According to transition-state theory on rev-vdW-DF2//r2SCAN+rVV10, the reaction O-H* + InEt3 → O-InEt2* + C2H6 (first ligand exchange) on hydroxylated rutile SnO2(110) with 4.7 terminal OH and 4.7 μ-OH per nm² (1.29 nm² surface cell) (remark: r2SCAN+rVV10 missed its lab check on barriers; a lower path may exist; charge probably enters the slab's conduction band, so it's sensitive to the k-mesh and method; other bonds change too; sensitive to the slab's thickness) has a common logarithm of the rate constant in s⁻¹ for the adsorbed reactant to cross the barrier at 100 °C of 8.4, a common logarithm of the rate constant in s⁻¹ for the adsorbed reactant to cross the barrier at 200 °C of 9.3, a common logarithm of the rate constant in s⁻¹ for the adsorbed reactant to cross the barrier at 300 °C of 9.9 and a common logarithm of the rate constant in s⁻¹ for the adsorbed reactant to cross the barrier at 400 °C of 10.4.

According to transition-state theory on HSE06-D3(BJ)//r2SCAN+rVV10 with a ωB97M-V cluster correction, the reaction N-SiH(NMe2)2* + NH2 → N-SiH(NH2)(NMe2)* + NMe2 (ligand's substitution by a radical; following N-H* + SiH(NMe2)3 → N-SiH(NMe2)2* + HNMe2; the grafted Si is bonded to one NH of the surface) on β-Si3N4(0001) with 6.0 NH2 and 6.0 NH per nm² (1.50 nm² cell) (remark: not checked against measurements; a barrierless path may exist; an electron probably moves on adsorption; the surface has already gained unpaired spins) has a common logarithm of the rate constant in s⁻¹ for the adsorbed reactant to cross the barrier at 100 °C of 8.0 and a common logarithm of the rate constant in s⁻¹ for the adsorbed reactant to cross the barrier at 200 °C of 9.1.

According to transition-state theory on r2SCAN+rVV10, the ligand transfer F* + NbCl5 → Cl* + NbFCl4, which hands Cl to a top Al atom (originally bonded to 2 O and 2 F) on amorphous Al2O3 with 7.2 F per nm² (1.11 nm² cell) (remark: this method missed its lab check on barriers; a higher saddle may lie on the way; one patch of a glass that a learned potential made; the products lie above the transition state; the surface is metastable, as it has a lower form) has a lg(k/s⁻¹) at 150 °C, reactant already adsorbed of 4.6, a lg(k/s⁻¹) at 250 °C, reactant already adsorbed of 6.1 and a lg(k/s⁻¹) at 350 °C, reactant already adsorbed of 7.2.

According to transition-state theory on HSE06-D3(BJ)//r2SCAN+rVV10 with a ωB97M-V cluster correction, the reaction O-WCl4* + Si2H6 → O-WHCl3* + SiH2(SiH3)Cl (ligand swap with a co-reactant; following O-H* + WCl5 → O-WCl4* + HCl; the grafted W is bonded to one O and one OH of the surface) on α-cristobalite SiO2(101) with 4.9 single silanols per nm² (1.63 nm² cell) (remark: not checked against measurements; the reference surface relaxed to a lower form) has a common logarithm of the rate constant in s⁻¹ for the adsorbed reactant to cross the barrier at 300 °C of 4.4 and a common logarithm of the rate constant in s⁻¹ for the adsorbed reactant to cross the barrier at 400 °C of 5.6.

At the transition-state theory on HSE06-D3(BJ)//r2SCAN+rVV10 with a ωB97M-V cluster correction level, the etch step (*Ge)GeI3 → *GeI + GeI2(g) (GeI2 leaving; once the site has reacted with 2 HI) on Ge(100)-2×1 with the dangling bond of every dimer atom saturated by one H (1.28 nm² surface cell) (remark: r2SCAN+rVV10 missed its lab check on barriers; the products lie above the transition state) shows a log10 of the barrier-crossing rate constant in s⁻¹ at 25 °C of 2.8, a log10 of the barrier-crossing rate constant in s⁻¹ at 250 °C of 7.2 and a log10 of the barrier-crossing rate constant in s⁻¹ at 600 °C of 9.5.

At the transition-state theory on HSE06-D3(BJ)//r2SCAN+rVV10 level, the reaction O-Zr(C5H5)(NMe2)2* + H2O → O-Zr(C5H5)(NMe2)(OH)* + HNMe2 (co-reactant's ligand exchange; following O-H* + ZrCp(NMe2)3 → O-Zr(C5H5)(NMe2)2* + HNMe2; the grafted Zr is bonded to one O and one OH of the surface) on a-HfO2 slab with a surface OH concentration of 6.7 per nm² (1.19 nm² supercell) (remark: r2SCAN+rVV10 missed its lab check on barriers; one patch of a glass that a learned potential made) shows a lg(k/s⁻¹) for passage over the barrier from the adsorbed state at 300 °C of 7.0 and a lg(k/s⁻¹) for passage over the barrier from the adsorbed state at 400 °C of 7.7.

According to transition-state theory on HSE06-D3(BJ)//r2SCAN+rVV10 with a ωB97M-V cluster correction, the reaction Ga(CH3)2* + H* → GaCH3* + CH4(g) (elimination from an adsorbed fragment; the group's CH3 leaves with the other site's H) at the two atoms of one dimer (Ge-Ga(CH3)2 and Ge-H) on otherwise H-covered Si(001)-2×1 (2.36 nm² cell) (remark: not checked against measurements) has a log10 of the barrier-crossing rate constant (k in s⁻¹) at 400 °C of -3.1, a log10 of the barrier-crossing rate constant (k in s⁻¹) at 600 °C of 0.5, a log10 of the barrier-crossing rate constant (k in s⁻¹) at 800 °C of 2.7 and a log10 of the barrier-crossing rate constant (k in s⁻¹) at 1000 °C of 4.3.

According to transition-state theory on rev-vdW-DF2//r2SCAN+rVV10, the reaction Te(C2H5)2(g) → TeC2H5* + C2H5* (dissociative adsorption) at the two atoms of one dimer (bare As and bare As) on GaAs (001) (clean, c(4x4) beta reconstruction) (middle dimer in its block, cell area 1.28 nm²) (remark: r2SCAN+rVV10 missed its lab check on barriers) has a common logarithm of the rate constant in s⁻¹ for the adsorbed reactant to cross the barrier at 400 °C of 2.0, a common logarithm of the rate constant in s⁻¹ for the adsorbed reactant to cross the barrier at 550 °C of 4.5 and a common logarithm of the rate constant in s⁻¹ for the adsorbed reactant to cross the barrier at 700 °C of 6.2.

According to transition-state theory on HSE06-D3(BJ)//r2SCAN+rVV10 with a CCSD(T) cluster correction, the reaction Ga(CH3)2* + H* → GaCH3* + CH4(g) (elimination from an adsorbed fragment; the group's CH3 leaves with the other site's H, and its Ga atom bonds to that site) at the two atoms of one dimer (Si-Ga(CH3)2 and Si-H) on otherwise H-covered Si(001)-2×1 (2.36 nm² cell) (remark: not checked against measurements) has a log10 of the barrier-crossing rate constant (k in s⁻¹) at 400 °C of -3.9, a log10 of the barrier-crossing rate constant (k in s⁻¹) at 600 °C of -0.1, a log10 of the barrier-crossing rate constant (k in s⁻¹) at 800 °C of 2.3 and a log10 of the barrier-crossing rate constant (k in s⁻¹) at 1000 °C of 4.0.